Simulation summary

| Crystal | Case | Method | Remark | Isotropic hyperfine constant a(²⁹Si) [MHz] | Anisotropic part b of the silicon-29 hyperfine interaction (where A∥ = a + 2b) [MHz] |
|---|---|---|---|---|---|
| diamond cubic Si | substitutional Ge complexed with an interstitial Cr atom, charge +1, spin 5/2, about C2v symmetry, nucleus: Si with 4 Si at 2.35 to 2.36 Å, 4.53 Å from the atom with the most spin, mean of 4 alike | DD-PBE0 on HSE06 geometries | the isotropic part lacks core polarization | -2.78 | -0.20 |